Crystal	Space group	Case	Theory	Remark	Result
α-quartz SiO2	-	Mg incorporated on the Si sublattice complexed with an interstitial H atom, charge 0, spin 1/2, about C1 symmetry, nucleus: O with 2 Si at 1.61 to 1.62 Å, 5.06 Å from the atom with the most spin	r2SCAN on HSE06 geometries	-	¹⁷O quadrupole coupling constant -4.84 MHz; integrated spin magnetization in the atom's Voronoi volume 0.045 electrons
4H-SiC	P63mc	Cu on Si's site, 4H polytype, charge -2, spin 1/2, on the hexagonal site of Si, about Cs symmetry, nucleus: Si with 4 C at 1.81 to 1.91 Å, 3.06 Å from the atom with the most spin, mean of 2 alike	PBEsol on HSE06 geometries	-	integrated spin magnetization in the atom's Voronoi volume 0.006 electrons
gaseous SiH3(hfac)⁻	-	doublet, anion of: (hexafluoroacetylacetonato)silane	ωB97X-D3(BJ)	-	ZPE correction 2.485 eV
oxygen vacancy in amorphous Ga–Zn–O (Ga:Zn = 2:1)	-	168-atom sample no. 6	DD-PBE0 + transition-state theory with r2SCAN prefactors	a learned potential made the glass; not checked against measurements; the highest saddle's energy is only estimated	Arrhenius E_a of defect diffusivity D, charge +2, 100–400 °C 1.20 eV; log10 of the pre-exponential factor of the diffusion coefficient in cm²/s, q = +2, from 100 to 400 °C -1.7
the reaction cyclo[C(CH(CH2)2)CHCC(CH3)(O)CHCH]* → cyclo[C(CH(CH2)2)CCHC(CH3)(O)CCH]* + H* on Ru(10-15)	-	-	rev-vdW-DF2	not checked against measurements	Δ_rE for separately adsorbed species 0.04 eV
bare (110) face of tungsten	-	HfI4 adsorbed on a full inhibitor layer of 3-hexyne (bound by hexyne → C6H9* + ½ H2; 3.4 per nm²), less one molecule per cell,, 1.48 nm² cell	transition-state theory on r2SCAN+rVV10	not checked against measurements; with estimated vibrations	activation energy of non-dissociative desorption at 250 °C (Arrhenius) 0.81 eV; log10 of the pre-exponential for desorption of the adsorbed molecule without reaction, in s⁻¹, at 250 °C 18.8; log10 of the molecular desorption rate constant in s⁻¹ at 150 °C 9.1; log10 of the molecular desorption rate constant in s⁻¹ at 250 °C 11.0; log10 of the molecular desorption rate constant in s⁻¹ at 350 °C 12.2
gas-phase dissociation BCl(NMe3)⁺ → B(NMe3)⁺ + Cl	-	-	ωB97M-V//ωB97X-D3(BJ)	not checked against measurements	energy of dissociation at 0 K 3.94 eV
polar Pca2₁ ZrO2 containing Sr on 6.25% of cation sites together with compensating O-site vacancies on 3.12% of O sites	-	(111) film at 0% biaxial strain, one quasi-random Zr30Sr2O62 cell, single domain, axis 1 the long one and 3 along the polarization as counted from fluorite	r2SCAN+rVV10	not checked against measurements	elastic constant C44 82 GPa; elastic constant C55 73 GPa; elastic constant C66 99 GPa
Au	No. 225	free-standing (100) slab, 3.1 nm thick,, 15 atomic layers, 300 K, current along [001]	RPBE on rescaled r2SCAN geometries	not checked against measurements	ballistic conductance per unit width at E − E_F = -0.2 eV 32.4 G₀/nm; ballistic conductance per unit width at E − E_F = -0.1 eV 32.9 G₀/nm; ballistic conductance per unit width at E − E_F = +0.1 eV 33.0 G₀/nm; ballistic conductance per unit width at E − E_F = +0.2 eV 33.3 G₀/nm
bare (110) face of RuAl	-	C atom (bonded to 3 H and N) of intact adsorbed MeNH2, coverage 1.00 per nm²	r2SCAN ΔSCF on r2SCAN+rVV10 geometries	its lab check passed, but had no case like this	Fermi-referenced C 1s XPS binding energy calibrated to a single measured peak 286.01 eV
dissociation of adsorbed SiI into adsorbed I and adsorbed Si on the Si-terminated CoSi2(111) surface	-	-	rev-vdW-DF2	-	silicon-iodine distance in the activated complex (bond being broken) 3.38 Å; imaginary frequency of the transition state (magnitude, rigid slab) 103 cm⁻¹; net Bader charge of the adsorbate at the transition state -0.12 e; ΔE_ZPE‡ for the forward reaction -0.02 eV
amorphous InGaZnO4 (cooled at 270 K/ps)	-	O atom (neighbours Ga at 1.78 Å (which has 4 O), Ga at 1.95 Å (5 O), Ga at 1.96 Å (5 O)), defect-free, quenched sample 7	LAK ΔSCF on r2SCAN geometries	not checked against measurements; a learned potential made the glass	O 1s BE shift vs. mean O BE of the defect-free film -0.11 eV
IrAl(110)/FE-Hf0.5Zr0.5O2(001) (Pca2_1)/IrAl(110) junction at zero bias (short circuit)	-	8 cation planes thick, ordered alloy, CsCl-type IrAl strained to fit the film, abrupt single-domain model, polarization counted from cubic fluorite, polarized from bottom to top, with one O vacancy in the outermost layer at the top interface, one per 79 Å², neutral cell	LDA on r2SCAN+rVV10 geometries	not checked against measurements	vacancy formation energy E_f (O2 reference at 0 K, no correction) 4.12 eV
the gas-phase reaction Ni(PMe3)4 → Ni(PMe3)3 + PMe3	-	-	PBE0-D3(BJ)	-	d(Ni-P) to the leaving ligand in the reactant 2.123 Å; total WMBO to the leaving ligand 0.44; relaxed force constant of the dissociating bond 166 N/m; Q_Bader(L), L = leaving ligand, reactant geometry 0.04 e; vertical electronic dissociation energy (unrelaxed fragments) 194 kJ mol⁻¹
atomic zinc adsorbed on molybdenum (110) with zinc preadsorbed at 14.3 atoms/nm²	-	1.12 nm² cell	rev-vdW-DF2	this method missed its lab check on clean surfaces	E_ads (negative if bound) -0.68 eV; change in adsorption energy relative to the clean surface (positive = weaker binding) 0.80 eV
gaseous AsF2Br	-	name: bromodifluoroarsine	binary-encounter-Bethe (BEB) theory on Hartree-Fock orbitals with an ωB97M-V threshold	not checked against measurements	electron-impact total ionization cross section (TICS) at 100 eV 8.19 Å²; electron-impact total ionization cross section (TICS) at 200 eV 6.76 Å²; electron-impact total ionization cross section (TICS) at 500 eV 4.12 Å²; electron-impact total ionization cross section (TICS) at 1000 eV 2.54 Å²
amorphous In-Zn-O with In:Zn = 1:1	-	O atom (bonded to 1 In and 2 Zn at 1.92 to 2.05 Å), defect-free, quenched sample 2	HSE06 on r2SCAN geometries	such values missed their lab check; a learned potential made the glass	¹⁷O C_Q 6.03 MHz
beta-Ga2O3	C2/m	N on O's site next to N on O's site, charge +1, spin 1/2, on the O site with 3 Ga at a mean 1.87 Å and the O site with 3 Ga at a mean 1.87 Å, about C2h symmetry, nucleus: O with 4 Ga at 1.87 to 2.08 Å, 2.7 Å from the atom with the most spin, mean of 4 alike	HSE06 hybrid DFT	this charge is never the stable one	isotropic ¹⁷O hyperfine constant A_iso 2.03 MHz; ¹⁷O dipolar hyperfine coupling T (A∥ = a_iso + 2T) -3.79 MHz; ¹⁷O quadrupole coupling constant -2.35 MHz; electric field gradient asymmetry parameter 0.37; integrated spin magnetization in the atom's Voronoi volume 0.019 electrons; site-projected net spin of p character (PAW sphere) 0.016 electrons
polar orthorhombic HfO2 doped with 6.25% Sc (cation-site basis) with both compensating (1.56%) and uncompensated (1.56%) vacancies on the O sites	-	stress-free, one quasi-random Hf30Sc2O62 cell, uniform polarization reversal with oxygen crossing the cation planes, through Pbcm	HSE06 on r2SCAN+rVV10 geometries	-	theoretical energy gap (at the transition state) 2.0 eV
gaseous Si(vinyl)2	-	name: divinylsilicon	ωB97X-D3(BJ)	-	q_Hirshfeld(Si) 0.20 e; Hirshfeld charge on each vinyl ligand -0.10 e
Si0.5Ge0.5(100) with all dimers as OH–Si–Ge–H, alternating in orientation along the row	-	Hf atom (in Cl3Hf; bonded to 3 Cl, and to O of the surface) of the adsorbed product of the step O-H* + HfCl4 → O-HfCl3* + HCl, coverage 0.82 per nm²	PBEsol ΔSCF on r2SCAN+rVV10 geometries	not checked against measurements; one random arrangement of the alloy; the product may have lower forms; less sure, as electrons probably drifted into a level that the hole pulls down; less sure for a transition metal in a compound	ΔE_B(Hf 4f7/2) relative to Hf bound to 4 Cl in HfCl4(g) -2.34 eV
uncovered Cu(111) substrate	-	one impact of a neutral 15 eV Ar atom, incident along the normal, on a line that passes 0.71 Å from Cu at the top and 1.90 Å from Cu at the top, slab at 0 K, at the moment of the greatest force on the projectile	PBEsol on r2SCAN geometries	not checked against measurements; one trajectory, not a mean	potential energy relative to the slab at rest and the projectile at infinity 8.43 eV
gas-phase reaction Ru(cod)(CO)3 → Ru(cod)(CO)2 + CO	-	cod: 1,5-cyclooctadiene	RPBE//PBE0-D3(BJ)	the same calculation in ωB97M-V missed its lab check	reaction enthalpy at 298 K 109.3 kJ mol⁻¹
amorphous In-Ga-Zn oxide (In:Ga:Zn = 1:1:4)	-	O atom (bonded to 1 Ga and 2 Zn; to 1 Ga and 3 Zn without the defect; 2.65 Å from the defect) at an O vacancy holding one H (charge -1; as H on metal; the missing O was bonded to 1 In, 1 Ga and 2 Zn; nearest metals Zn at 1.6 Å, In at 1.6 Å, Zn at 2.1 Å, Zn at 2.4 Å and Ga at 2.9 Å)	r2SCAN meta-GGA	such values missed their lab check; a learned potential made the glass; it may ionize in a larger cell; metals trap two of the electrons, and in HSE06 such forms are almost never as stable as charge +1	¹⁷O C_Q -2.75 MHz; quadrupolar asymmetry parameter η_Q 0.57